{"formula": "rutile SnO2", "case": "F–Zn defect pair (F(O)–Zn(Sn)), lowest-energy configuration for each charge state", "xc": "DD-r2SCAN", "remark": "not checked against measurements", "(0/−) thermodynamic transition level above the valence band edge [eV]": 1.62, "pressure dependence of the (0/-1) level above EV, d(ET − EV)/dP [meV/GPa]": -3, "∂(E_CBM − ε(0/-1))/∂P [meV/GPa]": 57}
{"formula": "rutile GeO2", "sg": "P42/mnm", "case": "Ir on Ge's site", "xc": "G₀W₀@r2SCAN + r2SCAN relaxation energies", "remark": "spin-orbit coupling matters here, and is left out; less sure for a partly filled d or f shell; the host's gap may be too narrow; not converged with the cell's size; not checked against measurements", "(0/−) thermodynamic transition level above the valence band edge [eV]": 3.21}